adsorbed I atom on the Si-terminated TaSi<sub>2</sub>(10-12) surface precovered with 3.9 N(CH<sub>3</sub>)<sub>2</sub>/nm², surface cell area 1.53 nm² | rev-vdW-DF2 | shortest adsorbate-to-substrate I–Si bond distance 2.70 Å | shortest adsorbate-to-substrate I–Ta bond distance 3.00 Å
atomic I adsorbed on Si-terminated PtSi(011) (axes b < a < c) precovered with 6.3 I per nm², surface cell area 1.58 nm² | rev-vdW-DF2 (remark: the surface itself rearranges) | shortest adsorbate-to-substrate I–Si bond distance 2.66 Å | shortest adsorbate-to-substrate I–Pt bond distance 2.79 Å